Simulation summary

Ta in place of Hf paired with N in place of O at the 180° domain wall on (010) in polar orthorhombic (Pca21) HfO2 (DW with no tetragonal-mode reversal or polar-layer shift, charge state 0, complex at (0, 0, 0) and (0.25, -0.25, 0.25) of the nonpolar parent, 3-coordinate O site, 53 Å² of DW per complex) was studied in r2SCAN+rVV10, where its shortest bond of N (in its preferred domain) equals 1.91 Å and its Bader charge of N (in its preferred domain) equals -1.61 e. Within r2SCAN+rVV10, Ta in place of Hf paired with N in place of O at the 180° domain wall on (010) in polar orthorhombic (Pca21) Hf0.5Zr0.5O2 (with the tetragonal pattern reversed and the polar layers in register, which is locally Pbca, cations ordered in planes that alternate along c, charge 0, defect at (0, 0, 0) and (0.25, -0.25, -0.25) of the non-polar parent's cell, 3-fold O site, one defect per 53 Å² of wall) is found to have a shortest bond of N (in its preferred domain) of 1.92 Å and a Bader charge of N (in its preferred domain) of -1.59 e.